Computed values

- (001)-oriented polar orthorhombic Hf₀.₅Zr₀.₅O₂ (space group Pca2_1) between short-circuited titanium-terminated TiN(111) electrodes, 8 cation planes thick, ordered alloy, rock-salt TiN strained to fit the film, abrupt single-domain model, polarization counted from cubic fluorite, with 1/2 O added for each outermost cation at its top interface: TASK on r2SCAN+rVV10 geometries (remark: not checked against measurements; electrons in the film probably pin an interface's barrier; such voltages were far off in lab checks, mostly with the wrong sign) built-in voltage (top electron barrier minus bottom, at zero displacement field) -0.07 V